First-principles data

| compound | symmetry | system | functional | remark | result |
|---|---|---|---|---|---|
| CuPbPF | P4/mmm | in the unit cell of SnCuPF | PBE+D3(BJ) | - | density of states within about 0.2 eV of the Fermi level 0.158 states/eV per atom; mean Fermi velocity 11.76 10⁵ m/s |
| ordered In0.8Ga0.2P0.2As0.8 | I4mm | - | r²SCAN | - | density of states within about 0.2 eV of the Fermi level 0.519 states/eV per atom |
| Ag2AuIrLu4 | R-3m | under uniaxial strain of -3.6% in the [0001] direction | r2SCAN+rVV10 | - | density of states within about 0.2 eV of the Fermi level 0.512 states/eV per atom |
| ordered Sr0.5Ca0.5RuO3 | Imm2 | - | GGA-PBEsol | - | density of states within about 0.2 eV of the Fermi level 0.558 states/eV per atom; spin polarisation near the Fermi level -18.52 %; largest spin moment on one atom 1.218 μB |
| V3CdN | Pm-3m | - | GGA-PBEsol | - | density of states within about 0.2 eV of the Fermi level 1.435 states/eV per atom; largest spin moment on one atom 0.011 μB; spin polarisation near the Fermi level 6.93 % |
| Sn2CuAgNi4 | R3m | - | WC | - | density of states within about 0.2 eV of the Fermi level 0.539 states/eV per atom |
| Pb2Pd2Yb | I4/mmm | 3 GPa | GGA-PBEsol | - | density of states within about 0.2 eV of the Fermi level 0.433 states/eV per atom |
| PdPbBaO3 | Imm2 | 2.5 GPa | GGA-PBEsol | doubtful | density of states within about 0.2 eV of the Fermi level 0.123 states/eV per atom |
| ordered Pt3Sn0.5Si0.5 | P4/mmm | 1.5 GPa | GGA-PBEsol | - | density of states within about 0.2 eV of the Fermi level 0.334 states/eV per atom |
| ZrFe2BaO6 | P4/mmm | - | r²SCAN | - | density of states within about 0.2 eV of the Fermi level 0.434 states/eV per atom; spin polarisation near the Fermi level -60.74 % |
| SnRh2V | I4/mmm | +1% biaxial strain in (001), no Poisson relaxation | SCAN | - | density of states within about 0.2 eV of the Fermi level 0.681 states/eV per atom; mean Fermi velocity 3.154 10⁵ m/s; spin polarisation near the Fermi level 59.99 %; largest spin moment on one atom 1.678 μB; energy relative to the unstrained cell 3.606 meV/atom; mean in-plane stress, positive in tension 4.137 GPa |
| Li3SeS2 | P4/mmm | at 15 GPa | GGA-PBEsol | - | density of states within about 0.2 eV of the Fermi level 0.235 states/eV per atom |